Within r2SCAN+rVV10, AgBiRuO4 (P21) is found to have a formation energy of -1.03 eV/atom.
Within DFT (r2SCAN), TiWN3 (C2/m) (non-spin-polarized) is found to have a formation energy of -0.99 eV/atom.
Within r2SCAN+rVV10, AlSbO3S (R-3) is found to have a formation energy of -1.83 eV/atom.
Ti6Ge (C2/m) was studied in DFT (r2SCAN), where its formation energy equals -0.20 eV/atom.
Within DFT (r2SCAN), SrW5Si (I4/mmm) is found to have a formation energy of 0.04 eV/atom.
Ca3Y2Sb4 (R3) was studied in DFT (r2SCAN), where its formation energy equals -1.25 eV/atom.
Within DFT (r2SCAN), FeAgAl2 (P4/mmm) is found to have a formation energy of -0.15 eV/atom.
Within r2SCAN+rVV10, Ag2MnV3Se2S6 (R3m) is found to have a formation energy of -0.81 eV/atom.
CoAlO3 (R3c) (non-spin-polarized) was studied in r2SCAN+U, where its formation energy equals -2.29 eV/atom.
Within r2SCAN+rVV10, InAlSn3N4 (P3m1) is found to have a formation energy of -0.34 eV/atom.
Within DFT (r2SCAN), TcAg2Zn (P-31m) is found to have a formation energy of -0.01 eV/atom.
Within r2SCAN+U, Fe11Ti4O20 (C2/c) is found to have a formation energy of -2.12 eV/atom.